Relaxed structures from a DFT study of Mg on In's site at the In core of the 90° Shockley partial in InP (F-43m)

They can include metastable forms and reference structures, such as a clean host or a free molecule. Learned potentials proposed many of the starting structures, and made any amorphous part.

The defect in the dipole's cell (In287MgP288, charge +2, net moment 1 μB), relaxed in r2SCAN:
576
Lattice="20.4103 -20.5032 0.021 22.9027 20.5032 -0.0398 0 0 16.707" pbc="T T T"
In 23.616 -16.654 0.018
In 18.699 -13.243 0.01
P 11.414 -10.677 0.024
In 8.966 -6.364 0.018
In 30.701 -6.419 0.019
P 30.782 -3.855 0.004
P 37.698 -3.926 -0.002
P 8.89 -3.791 0.02
In 3.97 -2.984 0.013
In 1.126 0.428 0.011
P 36.88 2.934 -0.006
P 17.419 6.429 -0.006
P 24.591 6.422 -0.01
P 31.877 6.357 0.038
In 34.302 7.242 -0.006
In 19.817 7.274 -0.011
In 27.014 7.269 -0.002
P 12.648 9.806 -0.015
P 19.834 9.825 -0.001
P 27.054 9.831 -0.007
In 15.044 10.64 0.028
In 22.232 10.69 -0.012
In 29.474 10.687 0.009
P 22.184 13.248 -0.016
P 29.454 13.256 -0.012
In 17.395 14.031 -0.006
In 24.589 14.102 -0.02
P 24.464 16.659 -0.036
In 19.645 17.494 -0.031
P 3.561 -0.443 0.085
In 8.311 0.43 0.051
In 31.861 3.778 0.111
P 15.008 13.184 0.085
In 33.187 -3.082 0.286
P 33.937 -0.612 0.901
P 36.01 -0.627 1.743
In 12.668 -6.339 2.04
P 12.75 -3.753 1.962
In 15.261 -2.948 2.048
P 30.045 -0.493 2
P 15.705 -0.427 2.035
P 22.931 -0.431 2.043
In 25.376 0.449 1.982
In 40.863 0.446 2.045
In 11.519 0.664 1.97
In 6.75 3.908 2.047
In 9.047 7.312 2.033
P 17.63 -17.51 2.092
In 20.039 -16.651 2.1
P 19.913 -14.098 2.095
P 27.079 -14.054 2.073
In 15.028 -13.277 2.1
In 22.316 -13.24 2.095
P 15.035 -10.696 2.094
P 22.285 -10.685 2.086
P 29.444 -10.657 2.076
In 31.855 -9.881 2.084
In 10.209 -9.782 2.117
In 17.462 -9.837 2.093
In 24.68 -9.817 2.087
P 17.518 -7.268 2.092
P 24.719 -7.263 2.079
P 31.844 -7.347 2.088
P 10.226 -7.192 2.106
In 19.945 -6.413 2.084
In 27.116 -6.412 2.08
P 20.095 -3.851 2.081
P 27.224 -3.856 2.068
P 5.237 -3.813 2.11
In 36.518 -3.139 2.101
In 22.52 -2.972 2.069
In 29.621 -3.033 2.088
In 7.656 -2.92 2.139
In 4.826 0.437 2.135
In 18.144 0.412 2.056
P 4.399 2.976 2.078
P 18.46 2.968 2.058
P 25.693 2.995 2.055
P 11.377 3.156 2.063
In 35.543 3.715 2.08
In 20.867 3.847 2.063
In 28.153 3.825 2.068
In 13.806 3.941 2.065
P 35.505 6.312 2.07
P 20.989 6.403 2.077
P 28.233 6.391 2.079
P 13.822 6.471 2.082
In 30.669 7.232 2.131
In 16.235 7.266 2.084
In 23.393 7.278 2.078
P 16.24 9.808 2.11
P 23.432 9.838 2.079
P 30.699 9.815 2.097
In 18.634 10.663 2.088
In 25.844 10.697 2.08
P 18.587 13.214 2.091
P 25.816 13.26 2.071
In 20.974 14.086 2.075
In 28.232 14.124 2.077
P 20.845 16.642 2.058
In 23.232 17.51 2.052
P 22.865 20.058 2.057
In 34.227 -6.531 2.22
P 33.029 2.885 2.248
P 7.311 -0.367 2.253
P 34.168 -3.995 2.408
In 32.35 0.417 2.646
P 12.352 -0.495 4.034
In 28.823 0.431 4.032
In 37.092 0.426 3.993
In 11.601 -2.982 4.113
P 26.435 -0.436 4.119
P 39.576 -0.438 4.06
In 21.747 0.437 4.139
P 14.921 3.002 4.143
P 22.056 2.985 4.148
P 36.851 2.968 4.149
In 39.292 3.834 4.133
In 17.324 3.851 4.149
In 24.483 3.855 4.143
P 10.239 6.542 4.137
P 24.451 16.652 4.144
In 19.644 17.526 4.134
P 21.237 -17.524 4.186
In 23.631 -16.659 4.191
P 16.276 -14.11 4.182
P 23.507 -14.107 4.183
In 18.695 -13.254 4.181
In 25.894 -13.242 4.179
P 11.417 -10.689 4.196
P 18.677 -10.693 4.175
P 25.852 -10.693 4.174
In 28.243 -9.854 4.169
In 13.833 -9.791 4.176
In 21.089 -9.835 4.174
P 21.14 -7.276 4.166
P 28.246 -7.317 4.17
P 13.863 -7.204 4.158
In 30.659 -6.582 4.183
In 16.312 -6.385 4.172
In 23.544 -6.404 4.166
In 9.02 -6.275 4.198
P 30.64 -4.061 4.161
P 37.709 -3.901 4.203
P 16.427 -3.816 4.168
P 23.684 -3.847 4.155
P 9.044 -3.661 4.207
In 3.95 -2.989 4.189
In 18.895 -2.981 4.161
In 26.088 -2.982 4.153
P 3.593 -0.44 4.19
P 19.295 -0.438 4.165
In 1.169 0.432 4.159
In 14.737 0.454 4.176
P 29.348 2.949 4.178
P 7.858 3.111 4.167
In 10.207 4.025 4.184
P 31.873 6.348 4.243
P 17.402 6.401 4.172
P 24.601 6.417 4.159
In 34.305 7.225 4.165
In 12.646 7.318 4.165
In 19.803 7.258 4.164
In 27.023 7.276 4.163
P 12.639 9.848 4.17
P 19.827 9.811 4.172
P 27.071 9.845 4.164
In 15.052 10.626 4.206
In 22.224 10.681 4.167
In 29.493 10.718 4.176
P 22.179 13.238 4.162
P 29.501 13.302 4.162
In 17.398 14.048 4.185
In 24.582 14.095 4.157
In 31.845 3.769 4.331
P 15.029 13.162 4.261
In 8.362 0.604 4.419
In 32.927 -3.119 4.486
P 32.251 -0.63 5.124
In 10.84 0.635 5.73
P 30.171 -0.626 5.943
P 36.129 -0.5 6.138
In 40.834 0.431 6.149
P 17.53 -7.264 6.247
P 20.102 -3.853 6.237
In 29.582 -3.119 6.234
In 22.526 -2.977 6.244
P 22.918 -0.434 6.228
In 25.335 0.462 6.228
P 18.468 2.975 6.245
P 25.671 3.004 6.242
P 11.415 3.079 6.197
In 20.884 3.846 6.241
In 13.793 3.917 6.213
In 28.116 3.854 6.238
P 13.828 6.453 6.238
In 9.045 7.319 6.242
In 23.397 7.269 6.247
P 25.804 13.242 6.245
In 20.977 14.097 6.247
In 28.217 14.097 6.245
P 20.842 16.655 6.226
In 23.231 17.522 6.23
P 22.873 20.073 6.198
P 17.606 -17.521 6.264
In 20.023 -16.666 6.27
P 19.903 -14.11 6.271
P 27.076 -14.054 6.286
In 22.307 -13.252 6.271
In 15.071 -13.235 6.271
P 15.053 -10.667 6.26
P 22.277 -10.695 6.265
P 29.443 -10.648 6.266
In 31.851 -9.858 6.286
In 10.212 -9.788 6.284
In 17.479 -9.827 6.261
In 24.672 -9.827 6.259
P 24.707 -7.275 6.257
P 31.844 -7.323 6.295
P 10.228 -7.197 6.283
In 19.954 -6.412 6.251
In 27.106 -6.44 6.26
In 12.67 -6.342 6.27
P 27.189 -3.888 6.253
P 5.206 -3.848 6.271
P 12.74 -3.75 6.284
In 15.244 -2.959 6.28
In 36.511 -3.047 6.275
In 7.613 -2.942 6.279
In 4.66 0.431 6.325
In 18.138 0.431 6.272
P 4.38 2.982 6.273
In 35.638 3.839 6.279
In 6.737 3.905 6.281
P 20.989 6.403 6.251
P 28.222 6.413 6.259
P 35.554 6.398 6.255
In 16.233 7.265 6.262
In 30.655 7.258 6.306
P 16.241 9.807 6.294
P 23.429 9.828 6.253
P 30.694 9.832 6.271
In 18.637 10.656 6.262
In 25.841 10.681 6.252
P 18.597 13.205 6.264
In 34.238 -6.52 6.364
P 7.049 -0.436 6.364
P 15.662 -0.408 6.365
P 33.216 2.939 6.43
P 34.192 -3.978 6.483
In 33.847 0.465 6.82
P 10.68 -0.431 8.099
P 26.63 -0.426 8.242
In 29.121 0.439 8.183
In 37.37 0.402 8.17
P 21.139 -7.269 8.344
P 13.895 -7.248 8.335
In 16.336 -6.419 8.341
In 23.547 -6.399 8.345
P 16.482 -3.858 8.329
P 23.694 -3.837 8.333
In 18.931 -3.002 8.334
In 26.1 -2.954 8.334
In 11.292 -2.948 8.284
P 19.351 -0.463 8.314
P 39.761 -0.452 8.285
In 21.762 0.442 8.312
P 36.88 2.933 8.347
P 7.933 2.995 8.343
P 22.061 2.989 8.331
P 29.381 2.979 8.306
P 14.944 3.14 8.335
In 39.295 3.846 8.328
In 10.272 3.94 8.29
In 17.366 3.897 8.336
In 24.482 3.868 8.332
P 24.591 6.422 8.342
P 10.248 6.474 8.312
In 34.302 7.239 8.348
In 12.648 7.282 8.327
In 19.824 7.28 8.342
P 12.646 9.814 8.338
P 27.05 9.828 8.346
In 22.234 10.692 8.342
P 22.184 13.25 8.337
P 29.444 13.247 8.342
In 17.396 14.032 8.347
In 24.588 14.102 8.334
P 24.461 16.659 8.319
In 19.646 17.495 8.323
P 21.22 -17.525 8.364
In 23.609 -16.654 8.375
P 16.28 -14.099 8.364
P 23.506 -14.098 8.363
In 18.7 -13.248 8.362
In 25.882 -13.192 8.358
P 11.414 -10.679 8.378
P 18.677 -10.687 8.353
P 25.869 -10.646 8.352
In 13.841 -9.821 8.356
In 21.089 -9.83 8.352
In 28.266 -9.795 8.35
P 28.3 -7.246 8.352
In 8.955 -6.379 8.372
In 30.701 -6.417 8.371
P 30.782 -3.853 8.358
P 37.699 -3.925 8.352
P 8.866 -3.812 8.376
In 3.966 -2.984 8.368
P 3.558 -0.443 8.436
In 1.124 0.427 8.364
In 8.233 0.436 8.436
P 17.423 6.437 8.351
P 31.876 6.356 8.391
In 27.014 7.266 8.35
P 19.836 9.83 8.353
In 15.044 10.642 8.382
In 29.47 10.68 8.362
P 15.008 13.186 8.439
In 14.636 0.634 8.465
In 31.861 3.777 8.464
In 33.187 -3.081 8.64
P 33.937 -0.611 9.255
In 11.934 0.643 10.006
P 36.01 -0.626 10.096
P 12.746 -3.748 10.304
In 25.39 0.45 10.33
P 17.628 -17.511 10.447
P 27.077 -14.054 10.43
P 22.284 -10.684 10.441
P 29.443 -10.656 10.43
In 31.852 -9.876 10.437
In 17.464 -9.845 10.443
In 24.679 -9.815 10.443
P 17.524 -7.279 10.437
P 24.718 -7.261 10.435
P 31.843 -7.343 10.442
In 19.949 -6.419 10.434
In 27.115 -6.409 10.436
In 12.669 -6.336 10.393
P 20.104 -3.857 10.428
P 27.223 -3.853 10.423
In 15.263 -2.979 10.394
In 22.528 -2.973 10.419
In 29.621 -3.032 10.442
P 15.84 -0.462 10.409
P 30.043 -0.491 10.353
P 22.95 -0.432 10.384
In 18.25 0.435 10.406
In 40.865 0.446 10.4
P 4.392 2.975 10.435
P 18.487 2.984 10.422
P 25.697 2.997 10.409
P 11.416 3.099 10.392
In 35.543 3.714 10.433
In 28.156 3.826 10.422
In 6.743 3.907 10.405
In 20.893 3.857 10.422
In 13.787 3.984 10.435
P 35.504 6.311 10.424
P 20.996 6.411 10.431
P 28.235 6.392 10.433
P 13.836 6.504 10.433
In 9.046 7.313 10.388
In 16.249 7.279 10.444
In 23.4 7.282 10.432
P 23.433 9.84 10.433
P 30.7 9.815 10.45
In 18.639 10.67 10.443
In 25.845 10.696 10.434
P 18.589 13.22 10.445
P 25.814 13.259 10.426
In 20.976 14.089 10.429
In 28.229 14.12 10.433
P 20.846 16.644 10.412
In 23.232 17.511 10.407
P 22.868 20.059 10.414
In 20.037 -16.651 10.456
P 19.912 -14.098 10.45
In 15.027 -13.279 10.454
In 22.314 -13.24 10.451
P 15.035 -10.699 10.45
In 10.21 -9.782 10.47
P 10.228 -7.192 10.458
P 5.231 -3.819 10.465
In 36.518 -3.138 10.455
In 7.65 -2.928 10.501
In 4.801 0.433 10.501
In 30.67 7.233 10.485
P 16.246 9.819 10.465
In 34.227 -6.529 10.573
P 7.271 -0.382 10.632
P 33.029 2.885 10.602
P 34.168 -3.994 10.762
In 32.348 0.417 11
P 12.372 -0.45 12.279
In 37.092 0.426 12.346
P 39.576 -0.437 12.414
In 28.822 0.432 12.388
P 21.235 -17.523 12.542
In 23.628 -16.659 12.548
P 16.275 -14.11 12.537
P 23.506 -14.107 12.539
In 18.695 -13.253 12.536
In 25.893 -13.241 12.534
P 18.676 -10.693 12.531
P 25.851 -10.693 12.529
In 28.243 -9.854 12.524
In 13.832 -9.787 12.53
In 21.088 -9.834 12.529
P 21.139 -7.275 12.522
P 28.246 -7.317 12.525
P 13.862 -7.199 12.511
In 30.659 -6.582 12.538
In 16.317 -6.401 12.516
In 23.542 -6.401 12.521
P 30.639 -4.06 12.515
P 16.442 -3.838 12.505
P 23.683 -3.844 12.511
In 3.949 -2.992 12.545
In 18.906 -2.988 12.507
In 26.088 -2.978 12.509
In 11.627 -2.928 12.459
P 19.362 -0.451 12.51
P 26.433 -0.432 12.477
In 1.165 0.432 12.522
In 14.76 0.431 12.517
In 21.794 0.439 12.491
P 14.928 2.992 12.478
P 22.067 2.99 12.509
P 29.348 2.951 12.534
P 36.85 2.968 12.503
P 7.874 3.101 12.512
In 17.323 3.848 12.514
In 39.291 3.834 12.487
In 24.491 3.859 12.501
In 10.235 3.995 12.495
P 17.408 6.4 12.528
P 24.605 6.42 12.514
P 10.247 6.521 12.476
In 34.305 7.226 12.519
In 12.645 7.327 12.517
In 19.807 7.259 12.521
In 27.027 7.279 12.517
P 19.829 9.812 12.527
P 27.074 9.848 12.517
P 12.638 9.856 12.523
In 22.226 10.682 12.522
In 29.497 10.723 12.529
P 22.18 13.239 12.516
P 29.507 13.307 12.515
In 17.398 14.05 12.54
In 24.582 14.095 12.512
P 24.45 16.651 12.499
In 19.644 17.527 12.488
P 11.417 -10.688 12.551
In 9.028 -6.264 12.55
P 37.709 -3.9 12.557
P 9.065 -3.65 12.556
P 3.586 -0.443 12.562
P 31.873 6.349 12.597
In 15.053 10.629 12.56
P 15.029 13.164 12.615
In 31.845 3.77 12.686
In 32.926 -3.118 12.841
In 8.354 0.59 12.773
P 32.249 -0.63 13.479
In 10.869 0.67 13.997
P 30.169 -0.626 14.298
P 36.127 -0.5 14.491
In 40.831 0.432 14.505
P 11.432 3.099 14.537
P 17.605 -17.52 14.619
In 20.021 -16.664 14.627
P 19.902 -14.107 14.627
P 27.082 -14.059 14.636
In 22.306 -13.25 14.626
In 15.07 -13.232 14.625
P 15.052 -10.664 14.613
P 22.276 -10.693 14.62
P 29.446 -10.659 14.615
In 31.852 -9.86 14.642
In 10.214 -9.78 14.638
In 17.478 -9.823 14.617
In 24.671 -9.825 14.614
P 17.527 -7.261 14.604
P 24.705 -7.272 14.612
P 31.844 -7.324 14.65
P 10.234 -7.188 14.635
In 19.951 -6.409 14.607
In 27.105 -6.439 14.614
In 12.671 -6.317 14.621
P 20.099 -3.85 14.595
P 27.187 -3.888 14.609
P 5.214 -3.847 14.624
P 12.751 -3.723 14.633
In 29.581 -3.119 14.589
In 15.272 -2.965 14.615
In 22.524 -2.974 14.6
In 36.51 -3.047 14.629
In 7.625 -2.95 14.626
P 15.743 -0.454 14.633
P 22.92 -0.432 14.6
In 18.172 0.41 14.591
In 25.336 0.463 14.591
P 4.389 2.982 14.624
P 18.462 2.967 14.607
P 25.673 3.006 14.601
In 20.872 3.843 14.598
In 35.637 3.84 14.633
In 6.748 3.9 14.622
In 13.818 3.919 14.561
In 28.117 3.856 14.594
P 20.991 6.401 14.607
P 28.224 6.415 14.614
P 35.554 6.4 14.609
P 13.833 6.457 14.581
In 9.054 7.306 14.582
In 16.235 7.269 14.615
In 23.398 7.269 14.602
P 16.243 9.81 14.646
P 23.431 9.829 14.607
P 30.697 9.837 14.625
In 18.639 10.657 14.615
In 25.843 10.682 14.606
P 18.597 13.206 14.618
P 25.807 13.243 14.598
In 20.977 14.097 14.601
In 28.221 14.099 14.598
P 20.842 16.655 14.58
In 23.23 17.522 14.584
P 22.868 20.073 14.557
In 34.238 -6.52 14.718
P 7.065 -0.445 14.732
In 4.673 0.431 14.69
In 30.657 7.262 14.661
P 34.192 -3.979 14.837
P 33.215 2.94 14.784
In 33.846 0.465 15.174
P 10.858 -0.358 16.481
In 29.119 0.439 16.539
In 37.368 0.403 16.524
P 39.758 -0.453 16.639
P 26.626 -0.426 16.604
In 10.26 3.945 16.617
P 21.225 -17.523 16.717
P 16.28 -14.097 16.718
P 23.509 -14.098 16.715
In 25.886 -13.194 16.706
P 18.674 -10.682 16.71
P 25.871 -10.648 16.703
In 13.84 -9.814 16.708
In 21.087 -9.826 16.707
In 28.269 -9.801 16.699
P 21.136 -7.265 16.701
P 28.301 -7.251 16.704
P 13.893 -7.24 16.685
In 16.334 -6.409 16.7
In 23.544 -6.397 16.7
P 16.476 -3.852 16.692
P 23.69 -3.836 16.691
In 18.923 -2.994 16.69
In 26.096 -2.954 16.689
In 11.319 -2.915 16.653
P 19.327 -0.455 16.686
In 21.74 0.44 16.679
Mg 14.927 0.643 16.661
P 7.935 2.986 16.69
P 22.054 2.987 16.687
P 29.381 2.979 16.661
P 14.908 3.09 16.677
In 39.294 3.848 16.682
In 17.308 3.888 16.687
In 24.475 3.868 16.687
P 10.252 6.476 16.664
In 12.657 7.271 16.677
